The (10-10) surface of Zr6GaBi2 [P-62m] (19.9 Å film) was studied in LDA, where its work function equals 3.98 eV.
Within PBEsol, a neutral arsenic-on-selenium antisite in a sheet of AsSeCl (36-atom simulation cell) is found to have a work function of 5.79 eV.
A (001) slab of Te [Pm$\bar{3}$m, no. 221] (slab thickness = 9.5 Å) was studied in OFR2 (remark: doubtful), where its work function equals 4.37 eV. In experiments on Te (phase not stated), the work function is 4.95 eV (listed as electronic, not thermal, work function).
The (110) surface of Ti4VGa5 [P4/mmm] (7.7 Å film) was studied in PBEsol, where its work function equals 4.13 eV.
A (10$\bar{1}$0) slab of Sc$_{4}$RhInGa$_{2}$ [R$\bar{3}$m, no. 166] (slab thickness = 4.1 Å) was studied in HSE12s, where its work function equals 3.49 eV.
A (11$\bar{2}$0) slab of Ag$_{2}$Cu$_{7}$ [P$\bar{3}$1m, no. 162] (slab thickness = 4.6 Å) was studied in r2SCAN+D3(BJ)-ATM, where its work function equals 4.47 eV.
Within HSE06, the (101) surface of La4RhPd [P4/mcc] (4.7 Å film) is found to have a work function of 2.70 eV.
Within LDA, a (10$\bar{1}$0) slab of Sc$_{3}$AgAl$_{3}$Ge$_{2}$ [P$\bar{6}$2m, no. 189] (slab thickness = 11.7 Å) is found to have a work function of 3.43 eV.